Calculated properties

Q: What does HSE06 give for MgFe4Sn6 (I-42m)?
A: The net magnetic moment is 0.92 μB/atom.

Task: estimate the HISS result for Mo3MnRu2 (P4/mmm).
Answer: net magnetic moment 0.69 μB/atom

Q: What does rev-vdW-DF2 give for the (111) surface of Co3Ni (Pm-3m) (6.0 Å film)?
A: The net magnetic moment is 1.42 μB/atom.

Q: What does HSE06 give for the RhCo3(0001) surface (P6_3/mmc) (thickness t = 4.1 Å) (remark: doubtful: the cells may be in different spin or electronic states, so their differences needn't come from the stated change)?
A: The net magnetic moment is 1.81 μB/atom.

Q: What does HISS give for the (100) surface of TiVO4 (Pmma) (3.8 Å film)?
A: The net magnetic moment is 0.17 μB/atom.

Q: What does HSE12s give for double perovskite La2NiPtO6?
A: The net magnetic moment is 0.20 μB/atom.

Task: estimate the r2SCAN result for W4MnCr7Ge2Si2 (Fmm2).
Answer: net magnetic moment 0.55 μB/atom

Q: What does PBEsol give for the (110) surface of RuFeRhGa (F-43m) (6.3 Å film)?
A: The net magnetic moment is 0.91 μB/atom.